DFT results

Q: What does r2SCAN give for an O atom (bonded to 1 In and 3 Zn at 1.98 to 2.15 Å) in amorphous InGaZnO4 (defect-free, quenched sample 8) (remark: such values missed their lab check; a learned potential made the glass)?
A: The quadrupole coupling C_Q of ¹⁷O is -2.48 MHz and the field-gradient asymmetry η is 0.44.

Task: estimate the rev-vdW-DF2 result for the reaction Ru(PhEt)(chd)* → Ru(PhEt)* + chd* on Ru(0001) precovered with 5.0 O per nm² (1.59 nm² cell, PhEt: ethylbenzene, chd: 1,3-cyclohexadiene) (remark: this method missed its lab check on clean surfaces' barriers; DFT didn't follow the whole path).
Answer: activation barrier from the adsorbed reactant 3.85 eV and energy of the transition state relative to the gas-phase reactant 2.03 eV

Q: What does r2SCAN + T-matrix and Boltzmann transport give for a substitutional lead impurity at the silicon site in zincblende Ge0.5Si0.5 (ordered host, 1×10²⁰ defects per cm³ in charge state 0) (remark: this method missed its lab check; the real, disordered material conducts heat much less well)?
A: The mean phonon-defect scattering rate from the force-constant change alone (0.5 THz) is 0.0025 ns⁻¹, the mean phonon-defect scattering rate from the force-constant change alone (1 THz) is 0.042 ns⁻¹, the mean phonon-defect scattering rate from the force-constant change alone (1.5 THz) is 0.28 ns⁻¹, the mean phonon-defect scattering rate from the force-constant change alone (2 THz) is 2.1 ns⁻¹, the mean phonon-defect scattering rate from the force-constant change alone (3 THz) is 62 ns⁻¹ and the mean phonon-defect scattering rate from the force-constant change alone (4 THz) is 29 ns⁻¹.

Task: estimate the PBE0-D3(BJ) on r2SCAN+rVV10 geometries result for one CO molecule in densified vitreous SiO2 (single-cell bottleneck in a ring containing 9 silicon and 9 oxygen atoms, center-to-nearest-atom distance 2.03 Å in the pristine glass, closest approach 2.32 Å between C and O) (remark: not checked against measurements; the glass is a bond-switching model).
Answer: barrier to permeation (highest point of the easiest path through the glass, relative to the free gas) 1.18 eV and barrier to diffusion (highest point of the easiest path through the glass, relative to the lowest site) 1.48 eV

Task: estimate the PBEsol (partly with r2SCAN force constants) + T-matrix and Boltzmann transport result for a substitutional niobium impurity at the aluminum site in alpha-Al2O3 (q = +2, without phonon-carrier scattering, orientational average) (remark: the same calculation in r2SCAN missed its lab check on dopants that give free carriers; the defect's scattering is probably a little low; may not be converged in the phonon mesh).
Answer: threshold defect concentration (lowering the lattice thermal conductivity at 300 K by 10%) 2.1e+19 cm⁻³ and threshold defect concentration (lowering the lattice thermal conductivity at 300 K by 50%) 3.7e+20 cm⁻³

Q: What does scalar-relativistic Hartree-Fock give for an isolated neutral Ni–Ta atom pair (lowest potential curve found, separated-atom asymptote set to zero) (remark: not checked against measurements)?
A: The interaction energy (0.8 Å apart) is 394.1 eV and the interaction energy (0.9 Å apart) is 228.2 eV.

Task: estimate the ωB97M-V/SMD//B3LYP-D4 result for Sn(OH)3-OSi(OH)3(aq) (unreacted, with the bond to be attacked shown as a dash).
Answer: Sn-O Wiberg bond order (bond to the leaving group) 0.63, intrinsic atomic orbital charge on the central Sn 2.06 e, intrinsic atomic orbital charge on the leaving O -1.03 e, HOMO energy -11.236 eV and LUMO energy (may be a diffuse state) -0.272 eV

Q: What does r2SCAN give for He migration by the interstitial mechanism in HfZrO4 (space group Pc) (an ordered alloy, path: the lowest for long-range travel within one plane, charge 0) (remark: a rival form or path lies close; not checked against measurements)?
A: The lowest principal value of the saddle's elastic dipole less the ground state's orientation average (positive if it expands the crystal) is -10.1 eV, the middle principal value of the saddle's elastic dipole less the ground state's orientation average (positive if it expands the crystal) is -2.3 eV and the highest principal value of the saddle's elastic dipole less the ground state's orientation average (positive if it expands the crystal) is 3.0 eV.

Q: What does HSE06-D3(BJ)//r2SCAN+rVV10 give for the reaction AsH3 → AsH2* + H* (with the H going to the surface's O) on a-HfO2 slab with 6.7 surface OH per nm² (1.19 nm² supercell) (remark: r2SCAN+rVV10 missed its lab check on barriers; one patch of a glass that a learned potential made; other bonds change too)?
A: The activation barrier (from the adsorbed state) is 0.80 eV and the transition-state energy (relative to the separated reactants) is 0.11 eV.

Q: What does r2SCAN give for Cl at the Σ9 (114)[1-10] symmetric tilt grain boundary in bcc Mo (one solute atom per 0.84 nm²) (remark: only its sign was checked against measurements)?
A: The Rice-Wang change in the work of separation per solute atom (negative if embrittling) (solute at its most stable site on either fracture surface) is -4.02 eV and the change in the work of separation per area (solute at its most stable site on either fracture surface) is -0.76 J/m².

Task: estimate the r2SCAN+rVV10 result for a substitutional germanium impurity at the selenium site in As2Se3 (space group C2/m) (4i Wyckoff site, 3 As neighbours, mean distance 2.64 Å).
Answer: distance from the Ge atom to its nearest neighbour, As (charge 0) 2.51 Å, displacement of the Ge atom from the lattice site (charge 0) 0.70 Å, distance from the Ge atom to its nearest neighbour, As (charge -2) 2.53 Å and displacement of the Ge atom from the lattice site (charge -2) 0.19 Å

Task: estimate the CCSD(T)//PBE0-D3(BJ) result for the gas-phase reaction Ge(OEt)2 → Ge(OH)(OEt) + C2H4 (remark: not checked against measurements).
Answer: reaction enthalpy at 298 K 51.4 kJ/mol

Task: estimate the ωB97M-V//PBE0-D3(BJ) result for the gas-phase reaction Co(MeCp)(CO)2 → Co(CO)2 + MeCp (remark: not checked against measurements; unsure, as CCSD(T) disagrees).
Answer: bond dissociation enthalpy at 298 K 318.7 kJ/mol, Gibbs energy of reaction at 298 K and 1 bar 261 kJ/mol, Gibbs energy of reaction at 500 K and 1 bar 221 kJ/mol and Gibbs energy of reaction at 700 K and 1 bar 182 kJ/mol

Task: estimate the optB88-vdW//rev-vdW-DF2 result for the reaction SiHBr3* → SiBr3* + H* on Si-terminated C54-TiSi2(111) (remark: not checked against measurements).
Answer: reaction energy (each species adsorbed separately) -0.76 eV

Task: estimate the PBEsol (partly with r2SCAN force constants) + T-matrix and Boltzmann transport result for a substitutional niobium impurity at the carbon site in 4H-SiC (space group P63mc) (4H, C(k) site, charge state +2, 1 unpaired electron, off-center Nb, free-carrier scattering neglected, defect concentration 1×10²⁰ cm⁻³, directionally averaged) (remark: the same calculation in r2SCAN missed its lab check on dopants that give free carriers; the defect's scattering is probably a little low; leaves out scattering by the defect's spin or reorientation; from a small supercell, whose images affect the defect strongly).
Answer: lattice thermal conductivity at 300 K (with only the defect's force-constant change) 192 W/(m K)

Task: estimate the transition-state theory on r2SCAN+rVV10 result for the etch step *Ga + *NH2 + HF(g) → *Ga-F + NH3(g) (HF turning NH2 into NH3; once the site has reacted with 2 HF) on clean (10-10) facet of GaN (0.99 nm² surface cell) (remark: not checked against measurements; the products lie above the transition state).
Answer: log10 of the rate of crossing the barrier in s⁻¹ (from the gas at 1 Torr, per free site, 250 °C) -3.1, log10 of the rate of crossing the barrier in s⁻¹ (from the gas at 1 Torr, per free site, 600 °C) -0.6, log10 of the rate constant of crossing the barrier in s⁻¹ (from the adsorbed state, 25 °C) -13.8, log10 of the rate constant of crossing the barrier in s⁻¹ (from the adsorbed state, 250 °C) -2.1 and log10 of the rate constant of crossing the barrier in s⁻¹ (from the adsorbed state, 600 °C) 4.2

Task: estimate the LAK on r2SCAN geometries result for an O atom (bonded to 1 In and 3 Zn; 3.20 Å from the defect) at an O vacancy (charge 0; the missing O was bonded to 2 In and 2 Zn; nearest metals Zn at 1.6 Å, Zn at 1.8 Å, In at 1.9 Å, In at 2.8 Å and Zn at 2.9 Å) in amorphous indium-zinc oxide (1:3 In:Zn) (remark: such values missed their lab check; a learned potential made the glass).
Answer: quadrupole coupling C_Q of ¹⁷O -1.85 MHz

Task: estimate the r2SCAN result for 3C-SiC (F-43m) with Te on 0.926% of the C sites (4.5×10²⁰ cm⁻³) (periodic array of neutral dopants, at the undoped r2SCAN lattice, site symmetry -43m) (remark: not checked against measurements).
Answer: mean nearest-neighbor distance of Te 2.360 Å, displacement of Te from the lattice site 0.00 Å and mean nearest-neighbor distance of the replaced atom in the undoped host 1.887 Å

Task: estimate the r2SCAN+rVV10 result for wurtzite GaN doped with 8.33% Sb on the cation sites (zero stress, single Ga44Sb4N48 SQS, monodomain state) (remark: not checked against measurements).
Answer: piezoelectric constant e33 0.16 C/m², piezoelectric constant e31 0.03 C/m², piezoelectric constant e15 -0.28 C/m² and piezoelectric constant e31,f of a clamped film -0.02 C/m²

Q: What does r2SCAN give for interstitial F at the coincidence interface of Si-terminated NiSi2(111) with Ti-terminated TiN(111) (most favorable segregation site, 1 solute per 0.88 nm², supercell with 7:12 surface cells, rotation angle 10.9°, in-plane strains in TiN of -2.8% and -2.8%) (remark: an idealized interface, with no sites tried inside the TiN)?
A: The shortest F-Ti distance from the solute is 1.97 Å, the shortest F-Ni distance from the solute is 2.49 Å, the shortest F-N distance from the solute is 2.64 Å, the shortest F-Si distance from the solute is 2.65 Å, the Bader charge of the F solute is -0.83 e and the Hirshfeld magnetic moment of the F solute is 0.00 μB.

Q: What does rev-vdW-DF2//r2SCAN+rVV10 give for the reaction HfCp(NMe2)3 → Hf(C5H5)(NMe2)2* + NMe2* (HfCp(NMe2)3 = (cyclopentadienyl)tris(dimethylamido)hafnium) at a full inhibitor layer of HCOOH (bound by HCOOH → CHO2* + ½ H2; 6.7 per nm²), less one molecule per cell, on clean Cu(111) surface (1.48 nm² supercell) (remark: not checked against measurements; the inhibitors move aside, over an unknown barrier)?
A: The transition-state energy (relative to the separated reactants) is -0.41 eV, the activation barrier (from the adsorbed state) is 0.39 eV, the shift of the transition-state energy by the inhibitor (inhibited less uninhibited surface, each at its best site) is -0.22 eV and the reaction energy (from the separated reactants to the adsorbed products) is -1.45 eV.

Q: What does ωB97M(2) with measured sublimation enthalpies give for the reaction CoCl2(g) + CH3OH(g) → Co(s) + HCHO(g) + 2 HCl(g) (remark: the same calculation in ωB97M-V missed its lab check)?
A: The reaction enthalpy at 298 K is 0.13 eV.

Q: What does ωB97M-V/SMD//B3LYP-D4 with no outer waters give for the aqueous equilibrium [Al(H2O)6]³⁺ + C4H2O4²⁻ ⇌ [Al(C4H2O4)(H2O)4]⁺ + 2 H2O (ligand, in any protonation state: maleate) (remark: this method missed its lab check; the method's mean absolute error on like measurements is 8.1 log units)?
A: The log10 of the binding constant at 25 °C is 21.6 and the standard Gibbs energy of reaction at 25 °C is -123.1 kJ/mol.

Task: estimate the LDA result for rock salt AlN with Mg on 12.5% of the cation sites and Ti on 12.5% of the cation sites (stress-free, one quasi-random Al36Mg6Ti6N48 cell) (remark: not checked against measurements).
Answer: lattice constant a 4.069 Å